crystal  system  functional  remark  result
amorphous InGaZnO₄ quenched at 270 K/ps  O atom (bonded to 3 In and 1 Zn; 3.08 Å from the defect) at an O vacancy with one H 4.0 Å away (charge +1; as H on metal; the missing O was bonded to 1 In and 2 Zn; the metals nearest to the vacant site are Zn at 1.8 Å, In at 2.2 Å, Zn at 2.3 Å, In at 2.8 Å and Ga at 3.1 Å)  r2SCAN  such values missed their lab check; a learned potential made the glass; includes a lasting rearrangement of the glass; the sign means little, as η is near 1  C_Q (e²qQ/h) of ¹⁷O -1.97 MHz; quadrupolar asymmetry 0.90
α-cristobalite SiO₂(101) surface with 4.9 single silanol groups per nm²  band of the antisymmetric C-H stretch of CH3 bonded to C (4 modes per cell) at the reacting site after the step O-H* + SiMe3(NEt2) → O-SiMe2(NEt2)* + CH4, cell area 1.6 nm²  r2SCAN+rVV10  such values missed their lab check in r2SCAN+rVV10; the product may have lower forms  harmonic vibrational frequency (intensity-weighted average) 3101 cm⁻¹; anharmonic wavenumber estimated from a Morse potential 2973 cm⁻¹; harmonic wavenumber after deuteration (H → D) 2296 cm⁻¹